When the gas-phase dissociative ionization e⁻ + Ru(NMe2)2 → Ru(NMe2) + NMe2⁺ + 2 e⁻ is calculated with B2GP-PLYP-D3(BJ)//ωB97X-D3(BJ) (remark: not checked against measurements; a ground state's spin is unsure; the ion is taken intact, though it has a lower isomer), the reaction threshold energy from thermochemistry at 0 K is 11.83 eV. When the gas-phase dissociative ionization e⁻ + BF3(PMe3) → BF3 + PMe3⁺ + 2 e⁻ is calculated with r2SCAN-D4//ωB97X-D3(BJ) (remark: not checked against measurements), the reaction threshold energy from thermochemistry at 0 K is 8.28 eV. When the gas-phase dissociative electron attachment e⁻ + HfI(NMe2) → HfI⁻ + NMe2 is calculated with ωB97M-V//ωB97X-D3(BJ) (remark: not checked against measurements), the reaction threshold energy from thermochemistry at 0 K is 3.30 eV. When the gas-phase dissociative ionization e⁻ + SnH2(NCMe) → SnH2⁺ (as loosely held pieces) + MeCN + 2 e⁻ (NCMe: acetonitrile) is calculated with B2GP-PLYP-D3(BJ)//ωB97X-D3(BJ) (remark: not checked against measurements), the reaction threshold energy from thermochemistry at 0 K is 8.25 eV. When the gas-phase ion-pair formation e⁻ + OsMe2 → OsMe⁺ + CH3⁻ + e⁻ is calculated with B2GP-PLYP-D3(BJ)//ωB97X-D3(BJ) (remark: not checked against measurements), the reaction threshold energy from thermochemistry at 0 K is 10.58 eV. When the gas-phase electron-impact dissociative ionization e + Y(NH2)2 → Y(NH2)⁺ + NH2 + 2e is calculated with r2SCAN-D4//ωB97X-D3(BJ) (remark: not checked against measurements), the reaction threshold energy from thermochemistry at 0 K is 9.55 eV. We ran ωB97M-V//ωB97X-D3(BJ) on the gas-phase dissociative electron attachment e⁻ + PH2(NEt2) → PH2⁻ + NEt2 (remark: not checked against measurements) and found that its reaction threshold energy from thermochemistry at 0 K is 1.54 eV. When the process e⁻ + SiCl(OH)3 → SiCl(OH)2 + OH⁻ (dissociative attachment, gas phase) is calculated with CCSD(T)//ωB97X-D3(BJ) (remark: not checked against measurements), the reaction threshold energy from thermochemistry at 0 K is 4.04 eV.